First-principles data

The etch step (*O)3SiF + H2(g) → (*O)2SiHF + *OH (H2 breaking the Si-O back bond) on α-cristobalite SiO2(101) surface with 4.9 single silanols/nm² (simulation box with 1.63 nm² in-plane area) was studied in HSE06-D3(BJ)//r²SCAN+rVV10 with a CCSD(T) cluster correction (remark: not checked against measurements), where its reactant adsorption energy (negative if bound) equals -0.07 eV and its energy of the product state with respect to the non-interacting reactants equals 1.50 eV.
The etch step (*Si)2(*SiCl)SiCl + HF(g) → (*Si)2(*SiCl)SiF + HCl(g) (HF replacing Cl) on Si(100)-2×1 with the dangling bond of every dimer atom saturated by one Cl (simulation box with 1.18 nm² in-plane area) was studied in rev-vdW-DF2//r²SCAN+rVV10 (remark: not checked against measurements), where its reactant adsorption energy (negative if bound) equals -0.13 eV, its E(separated products) − E(separated reactants) equals -0.11 eV, its energy of the adsorbed products relative to the separated reactants equals -0.28 eV and its desorption energy of the gas-phase product equals 0.17 eV.
Within HSE06-D3(BJ)//r²SCAN+rVV10, the reaction Si2H6(g) → SiH3* + SiH3* (dissociative adsorption; SiH3 goes to the Ge atom and SiH3 to the Si atom) at neighbouring atoms of two dimers in one row (bare Si and bare Ge) on otherwise H-covered Si(001)-2×1 (2.36 nm² cell) (remark: not checked against measurements) is found to have an adsorption energy before reaction (negative if bound) of -0.66 eV and an overall reaction energy, from the separated reactants to the product of -2.81 eV.